* BiGaWO₆ (P31c): r²SCAN K_0 88 GPa
* Ba₃Ge₂Si₂Se (I4cm): r²SCAN density 4.62 g/cc, decomposition energy (negative if stable) -11 meV per atom, energy of cohesion 4.23 eV atom⁻¹
* Zr₃FeAl₅(01-12) surface (P-3m1): r²SCAN specific surface energy 2.00 J m-2
* Cr₈TiSn₇As₈O₄₈ (C2): r²SCAN+U V/N 10.3 Å^3/atom
* NaTh2Ga2Ge2N2 (R-3m): r²SCAN+rVV10 net magnetization 0.00 μB per atom
* V₄₈Ga₁₅BC₁₆(101) surface (Pmm2): r²SCAN specific surface energy 2.27 J m-2
* Ir₂B(0001) surface (P6₃/mmc): r²SCAN WF 5.21 eV
* Hf₆Ti₂N₉ (Immm): r²SCAN calculated band gap 0.00 eV
* Ag₃Zn₈AuSc₄O₁₆ (P-3m1): r²SCAN V/N 12.8 Å^3/atom
* Fe₃PdAl₄ (P4/mmm): r²SCAN net magnetization 0.00 μB per atom
* epsilon-Bi₂O₃(110) surface (Pccn): r²SCAN specific surface energy 0.20 J m-2
* Ag3Au6Zn (P21/m): r²SCAN K_0 131 GPa